Computed values

[one-shot HSE06 on r2SCAN+rVV10 orbitals and geometries] a free-standing (111) film of 5 cation layers cut from rhombohedral (R3) HfO2, indexed on a 5.1 × 5.1 × 5.1 Å cell, in-plane lattice relaxed, with areas as cut, bare, faces named by its polarization as cut (remark: not checked against measurements; the film left that phase as it relaxed, and what it became depends on the search): slab energy in excess of the bulk crystal divided by the total area of both surfaces = 0.851 J/m2, relative energy with the bulk monoclinic (P21/c) phase set to zero = 444.9 meV per cation